DFT results

Q: What does HISS give for Cu1 Ge1 Zr1 (001) in Pnma, no. 62 (film thickness 14.6 Å) (remark: doubtful: it includes the strain energy of another functional's geometry)?
A: The surface energy is 2.3 J/m2.

Task: estimate the BEEF-vdW result for Ce1 In4 Pd1 (110) in Cmcm, no. 63 (film thickness 4.4 Å) (remark: doubtful: it includes the strain energy of another functional's geometry).
Answer: surface energy 0.8 J/m2

Task: estimate the r²SCAN result for the (100) surface of CaRuBN in P4/nmm (7.1 Å film).
Answer: surface energy 1.8 J/m2

Task: estimate the PBEsol result for scheelite-type gadolinium vanadate (001) (film thickness 11.3 Å).
Answer: surface energy 0.7 J/m2